Co2FeV (P4/mmm) / r2SCAN + spin-orbit coupling / magnetic anisotropy constant 0.62 MJ/m³ / magnetic anisotropy energy 0.043 meV per magnetic atom / magnetic anisotropy field 2.1 T / magnetic hardness parameter 1.19 / bound on the energy product 108 kJ/m³
orthorhombic CaSnO3(100) on cubic PbSe(110) / r2SCAN+rVV10 with HSE06 band edges (remark: this method missed its lab check) / conduction offset (film less substrate) 0.89 eV